With r²SCAN+rVV10, we obtain for the reaction Si-C + H2S → Si-SH + H-C of one molecule with one Si-C bond in hydrogenated amorphous silicon carbon nitride (SiCN:H) with 39 at.% H (model composition Si₃₆N₂₂C₂₈H₅₄) (transition state of attack on Si bonded to 2 N and 2 C, at one 1.92 Å bond chosen for a low-energy TS, the leaving C linked to 1 H and 3 Si with angles of 93°, 102° and 146° to that bond) (remark: the glass is a bond-switching model; a higher saddle may lie on the way) a QTAIM charge of the attacked Si center of 2.79 e, a Bader charge q(C) of the leaving atom of -1.74 e, a Bader charge of the sulfur from the molecule of -0.55 e and a transferred-H Bader charge of 0.20 e.
Calculations on the reaction Si-CH3 + H2S → Si-SH + CH4 of one molecule with one Si-CH3 bond in methyl-terminated OSG (SiCOH) with Me/Si ≈ 0.67 (Si₂₇C₁₈O₄₅H₅₄ cell) (at one 1.84 Å bond picked for a low product, with the attacked Si bonded to 3 O and 1 C, and the leaving C to 3 H and 1 Si at angles of 110°, 111° and 111° to the bond, in the product) with r²SCAN+rVV10 (remark: the glass is a bond-switching model) yield a QTAIM charge of the attacked Si center of 3.14 e and a Bader charge of the sulfur from the molecule of -0.70 e.
With r²SCAN+rVV10, we obtain for the reaction Si-N + NH3 → Si-NH2 + H-N of one molecule with one Si-N bond in amorphous SiOCN with 11 at.% H (Si₄₀O₄₀N₁₈C₁₀H₁₄ model) (at one 1.73 Å bond picked as typical, with the attacked Si bonded to 2 O, 1 N and 1 C, and the leaving N to 3 Si at angles of 116° and 118° to the bond, with the molecule beside it, before it reacts) (remark: the glass is a bond-switching model) a QTAIM charge of the attacked Si center of 3.09 e, a Bader charge q(N) of the leaving atom of -2.32 e, a Bader charge of the nitrogen from the molecule of -1.20 e and a transferred-H Bader charge of 0.40 e.
With r²SCAN+rVV10, we obtain for the reaction Si-O + HCl → Si-Cl + H-O of one molecule with one Si-O bond in organosilicate glass (SiCOH) with CH3/Si = 1/3 (Si₃₀C₁₀O₅₅H₃₀ model) (post-reaction structure for a 1.62 Å scissile bond chosen as representative, where the attacked silicon had 4 O ligands and the leaving oxygen bound 2 Si at 132° to the bond) (remark: the glass is a bond-switching model) a QTAIM charge of the attacked Si center of 3.20 e, a Bader charge q(O) of the leaving atom of -1.47 e, a Bader charge of the chlorine from the molecule of -0.75 e and a transferred-H Bader charge of 0.66 e.
Calculations on the reaction Si-O + HBr → Si-Br + H-O of one molecule with one Si-O bond in a-SiO₂ (post-reaction structure for a 1.61 Å scissile bond chosen as representative, where the attacked silicon had 4 O ligands and the leaving oxygen bound 2 Si at 158° to the bond) with r²SCAN+rVV10 (remark: a learned potential made the glass) yield a QTAIM charge of the attacked Si center of 3.14 e, a Bader charge q(O) of the leaving atom of -1.46 e, a Bader charge of the bromine from the molecule of -0.68 e and a transferred-H Bader charge of 0.64 e.
Calculations on the reaction Si-C + HF → Si-F + H-C of one molecule with one Si-C bond in hydrogenated amorphous silicon carbide (SiC:H) with 42% H (modelled as Si40C44H60) (at one 1.9 Å bond picked for a low transition state, with the attacked Si bonded to 4 C, and the leaving C to 4 Si at angles of 86°, 121° and 122° to the bond, in the product) with r²SCAN+rVV10 (remark: the glass is a bond-switching model) yield a QTAIM charge of the attacked Si center of 2.86 e, a Bader charge q(C) of the leaving atom of -2.12 e, a Bader charge of the fluorine from the molecule of -0.87 e and a transferred-H Bader charge of 0.04 e.
Calculations on the reaction Si-N + H2O → Si-OH + H-N of one molecule with one Si-N bond in a-SiN:H with 20 at.% H (Si₄₄N₆₂H₂₆ model) (at one 1.74 Å bond picked for a low transition state, with the attacked Si bonded to 4 N, and the leaving N to 1 H and 2 Si at angles of 115° and 124° to the bond, at the transition state) with r²SCAN+rVV10 (remark: the glass is a bond-switching model; the attacked bond doesn't fully break) yield a QTAIM charge of the attacked Si center of 3.11 e, a Bader charge q(N) of the leaving atom of -1.90 e, a Bader charge of the oxygen from the molecule of -1.40 e and a transferred-H Bader charge of 0.63 e.
With r²SCAN+rVV10, we obtain for the reaction Si-N + HF → Si-F + H-N of one molecule with one Si-N bond in a-Si₄O₅N₂ (initial structure without the molecule, one site selected for a low TS, d(Si–N) = 1.62 Å, ∠Si–N–Si = 142°, neighbors: 4 N (attacked Si), 2 Si (leaving N)) (remark: a learned potential made the glass) a QTAIM charge of the attacked Si center of 3.09 e and a Bader charge q(N) of the leaving atom of -2.23 e.
With r²SCAN+rVV10, we obtain for the reaction Si-O + H2O → Si-OH + H-O of one molecule with one Si-O bond in amorphous Y2Si2O7 (at one 1.66 Å bond picked as typical, with the attacked Si bonded to 4 O, and the leaving O to 1 Si and 2 Y at angles of 99° and 126° to the bond, at the transition state) (remark: a learned potential made the glass; other bonds change too; a higher saddle may lie on the way) a QTAIM charge of the attacked Si center of 3.19 e, a Bader charge q(O) of the leaving atom of -1.36 e, a Bader charge of the oxygen from the molecule of -1.47 e and a transferred-H Bader charge of 0.60 e.
Calculations on the reaction Si-O + NH3 → Si-NH2 + H-O of one molecule with one Si-O bond in fluorinated silica glass (SiOF) at 7 at.% F (simulated as Si₃₆F₈O₆₈) (single representative site in the absence of the molecule, bond length 1.62 Å, bond angle 150° at O, nearest neighbors 4 O for the attacked Si and 2 Si for the leaving O) with r²SCAN+rVV10 (remark: the glass is a bond-switching model) yield a QTAIM charge of the attacked Si center of 3.28 e and a Bader charge q(O) of the leaving atom of -1.64 e.
Calculations on the reaction Si-O + HF → Si-F + H-O of one molecule with one Si-O bond in organosilicate glass (SiCOH) with 25% of the bridging O atoms replaced by CH₂ (Si₃₂C₁₆O₄₈H₃₂ supercell) (precursor state, intact molecule beside a representative 1.62 Å bond in a 144° Si–O–Si bridge, target Si bound to 4 O, departing O to 2 Si) with r²SCAN+rVV10 (remark: the glass is a bond-switching model) yield a QTAIM charge of the attacked Si center of 3.26 e, a Bader charge q(O) of the leaving atom of -1.63 e, a Bader charge of the fluorine from the molecule of -0.80 e and a transferred-H Bader charge of 0.75 e.
Calculations on the reaction Si-O + NH3 → Si-NH2 + H-O of one molecule with one Si-O bond in amorphous SiO2 with one OH group to six Si (modelled as Si36O75H6) (at one 1.62 Å bond picked as typical, with the attacked Si bonded to 4 O, and the leaving O to 2 Si at an angle of 137° to the bond, at the transition state) with r²SCAN+rVV10 (remark: the glass is a bond-switching model) yield a QTAIM charge of the attacked Si center of 3.23 e, a Bader charge q(O) of the leaving atom of -1.54 e, a Bader charge of the nitrogen from the molecule of -1.52 e and a transferred-H Bader charge of 0.55 e.
With r²SCAN+rVV10, we obtain for the reaction Si-Si + H2O → Si-OH + H-Si of one molecule with one Si-Si bond in Si-rich hydrogenated amorphous silicon nitride (a-SiN:H, 13 at.% H, Si₅₂N₅₆H₁₆ supercell) (at one 2.6 Å bond picked for a low transition state, with the attacked Si bonded to 2 N and 2 Si, and the leaving Si to 1 N and 3 Si at angles of 109°, 112° and 126° to the bond, before the molecule comes) (remark: the glass is a bond-switching model) a QTAIM charge of the attacked Si center of 1.58 e and a Bader charge q(Si) of the leaving atom of 0.91 e.
Calculations on the reaction Si-C + HF → Si-F + H-C of one molecule with one Si-C bond in amorphous SiBCN with 8 at.% H (Si₂₈B₂₄N₅₄C₈H₁₀ model) (after reaction at a single typical site (originally: bond length 1.9 Å, attacked Si with 3 N and 1 C neighbors, departing C with 2 B and 2 Si at 99°, 107° and 119° to the bond)) with r²SCAN+rVV10 (remark: the glass is a bond-switching model; other bonds change too; the molecule splits at another bond first) yield a QTAIM charge of the attacked Si center of 3.13 e, a Bader charge q(C) of the leaving atom of -1.98 e, a Bader charge of the fluorine from the molecule of -0.88 e and a transferred-H Bader charge of 0.03 e.
With r²SCAN+rVV10, we obtain for the reaction Si-CH3 + H2 → Si-H + CH4 of one molecule with one Si-CH3 bond in Si₂₂C₂₂O₃₃H₆₆ model of organosilicate glass (SiCOH) with a methyl-to-silicon ratio of 1 (after reaction at a single typical site (originally: bond length 1.85 Å, attacked Si with 3 O and 1 C neighbors, departing C with 3 H and 1 Si at 110°, 111° and 112° to the bond)) (remark: the glass is a bond-switching model) a QTAIM charge of the attacked Si center of 3.12 e and an atoms-in-molecules (AIM) net charge of the molecule's attacking hydrogen of -0.68 e.
Calculations on the reaction Si-N + HF → Si-F + H-N of one molecule with one Si-N bond in amorphous Si3N4 (at one 1.78 Å bond picked for a low transition state, with the attacked Si bonded to 4 N, and the leaving N to 3 Si at angles of 116° and 125° to the bond, at the transition state) with r²SCAN+rVV10 (remark: a learned potential made the glass; the attacked bond doesn't fully break) yield a QTAIM charge of the attacked Si center of 3.05 e, a Bader charge q(N) of the leaving atom of -2.18 e, a Bader charge of the fluorine from the molecule of -0.80 e and a transferred-H Bader charge of 0.60 e.
Calculations on the reaction Si-O + HCl → Si-Cl + H-O of one molecule with one Si-O bond in H-free a-SiO_xC_y with 9 at.% C (cell composition Si₄₂C₁₀O₆₄) (product structure for one 1.67 Å bond taken as typical, between an attacked Si with 3 O and 1 C nearest neighbours and a leaving O with 2 Si at 131° to the bond) with r²SCAN+rVV10 (remark: the glass is a bond-switching model) yield a QTAIM charge of the attacked Si center of 3.06 e, a Bader charge q(O) of the leaving atom of -1.50 e, a Bader charge of the chlorine from the molecule of -0.76 e and a transferred-H Bader charge of 0.68 e.
Calculations on the reaction Si-O + NH3 → Si-NH2 + H-O of one molecule with one Si-O bond in Si₃₂P₄O₇₄ supercell representing PSG with Si/P = 8 (single representative site in the absence of the molecule, bond length 1.61 Å, bond angle 156° at O, nearest neighbors 4 O for the attacked Si and 2 Si for the leaving O) with r²SCAN+rVV10 (remark: the glass is a bond-switching model) yield a QTAIM charge of the attacked Si center of 3.28 e and a Bader charge q(O) of the leaving atom of -1.64 e.
With r²SCAN+rVV10, we obtain for the reaction Si-N + HF → Si-F + H-N of one molecule with one Si-N bond in a-Hf₂Si₂O₅N₂ (at one 1.71 Å bond picked for a low transition state, with the attacked Si bonded to 1 O and 3 N, and the leaving N to 1 Si and 2 Hf at angles of 122° and 130° to the bond, before the molecule comes) (remark: a learned potential made the glass) a QTAIM charge of the attacked Si center of 3.12 e and a Bader charge q(N) of the leaving atom of -1.92 e.
With r²SCAN+rVV10, we obtain for the reaction Si-N + H2O → Si-OH + H-N of one molecule with one Si-N bond in amorphous Si2N2O (at one 1.75 Å bond picked as typical, with the attacked Si bonded to 4 N, and the leaving N to 3 Si at angles of 109° and 121° to the bond, at the transition state) (remark: a learned potential made the glass; the attacked bond doesn't fully break) a QTAIM charge of the attacked Si center of 3.11 e, a Bader charge q(N) of the leaving atom of -2.16 e, a Bader charge of the oxygen from the molecule of -1.38 e and a transferred-H Bader charge of 0.57 e.
Calculations on the reaction Si-O + NH3 → Si-NH2 + H-O of one molecule with one Si-O bond in BPSG oxide with atomic ratios B/Si = 3/14 and P/Si = 2/14 (simulation cell Si₂₈B₆P₄O₇₅) (at one 1.63 Å bond picked for a low transition state, with the attacked Si bonded to 4 O, and the leaving O to 1 P and 1 Si at an angle of 151° to the bond, at the transition state) with r²SCAN+rVV10 (remark: the glass is a bond-switching model) yield a QTAIM charge of the attacked Si center of 3.24 e, a Bader charge q(O) of the leaving atom of -1.52 e, a Bader charge of the nitrogen from the molecule of -1.49 e and a transferred-H Bader charge of 0.57 e.
Calculations on the reaction Si-H + H2O → Si-OH + H2 of one molecule with one Si-H bond in hydrogenated amorphous silicon, with 10% H (modelled as H12Si108) (at one 1.5 Å bond picked as typical, with the attacked Si bonded to 2 H and 2 Si, and the leaving H to 1 Si, with the molecule beside it, before it reacts) with r²SCAN+rVV10 (remark: a learned potential made the glass) yield a QTAIM charge of the attacked Si center of 1.24 e, a Bader charge q(H) of the leaving atom of -0.65 e, a Bader charge of the oxygen from the molecule of -1.25 e and a transferred-H Bader charge of 0.60 e.